Computed values

MACE-MPA-0 (machine-learned potential) predicts that PdCdCu$_3$ (C2/c, #15) has a wavenumber of the lowest-lying optical phonon at the Brillouin zone centre (negative if imaginary) of 32.90 cm-1. r²SCAN+D3(BJ) predicts that SbO2IF8 (P21/c) (at 2 GPa) has a wavenumber of the lowest-lying optical phonon at the Brillouin zone centre (negative if imaginary) of 49.64 cm-1. SevenNet-l3i5 (machine-learned potential) gives MnFePd2 (I4/mmm) (remark: not the ground state) a wavenumber of the lowest-lying optical phonon at the Brillouin zone centre (negative if imaginary) of 94.46 cm-1. MACE-MPA-0+D3(BJ) (machine-learned potential) gives In$_2$SnS (I-42d, #122) a wavenumber of the lowest-lying optical phonon at the Brillouin zone centre (negative if imaginary) of 40.03 cm-1.